{"compound": "PdNi9Al2", "space_group": "P4/mmm, no. 123", "system": "(001)-plane biaxial strain: -1%", "method": "WC", "density of electronic states g(E) within roughly 0.4 eV on either side of the Fermi level [states/eV per atom]": 1.142, "spin polarisation of the electronic states near the Fermi level [%]": -32.77, "maximum local spin moment [μB]": 0.483}
{"compound": "TaTi2RuO8", "space_group": "Pmmm, no. 47", "method": "r2SCAN meta-GGA", "density of electronic states g(E) within roughly 0.4 eV on either side of the Fermi level [states/eV per atom]": 0.303, "spin polarisation of the electronic states near the Fermi level [%]": -56.09, "maximum local spin moment [μB]": 0.970}
{"compound": "Pb3HfNb2O9", "space_group": "Cmmm, no. 65", "system": "in the Pb3HfTi2O9 lattice", "method": "DFT (PBE)", "density of electronic states g(E) within roughly 0.4 eV on either side of the Fermi level [states/eV per atom]": 0.280}
{"compound": "Li4Fe3NiO8", "space_group": "R-3m, no. 166", "method": "DFT (PBEsol)", "remark": "doubtful", "density of electronic states g(E) within roughly 0.4 eV on either side of the Fermi level [states/eV per atom]": 0.646, "spin polarisation of the electronic states near the Fermi level [%]": -62.11}
{"compound": "chromium diantimonide", "space_group": "Fdd2, no. 43", "method": "DFT (PBE)", "density of electronic states g(E) within roughly 0.4 eV on either side of the Fermi level [states/eV per atom]": 0.324, "maximum local spin moment [μB]": 2.630, "measured": "CrSb2 (marcasite/loellingite type, Pnnm): ordered moment 1.94 μB (for Cr, 4 K, neutron diffraction)"}
{"compound": "TaCo3", "space_group": "R-3m, no. 166", "system": "uniaxially strained by +4.5% along [0001]", "method": "DFT (PBE)", "density of electronic states g(E) within roughly 0.4 eV on either side of the Fermi level [states/eV per atom]": 1.196, "energy relative to the unstrained structure [meV atom⁻¹]": 27.27, "uniaxial stress (tension positive) [GPa]": 16.07}
{"compound": "PdAuCu2Sn2", "space_group": "Cmcm", "method": "DFT (PBE)", "remark": "doubtful", "density of electronic states g(E) within roughly 0.4 eV on either side of the Fermi level [states/eV per atom]": 0.335}
{"compound": "Ni4TiPbO8", "space_group": "F-43m, no. 216", "system": "in the Ni4TiGeO8 lattice", "method": "DFT (PBEsol)", "remark": "doubtful", "density of electronic states g(E) within roughly 0.4 eV on either side of the Fermi level [states/eV per atom]": 0.296, "spin polarisation of the electronic states near the Fermi level [%]": 28.54}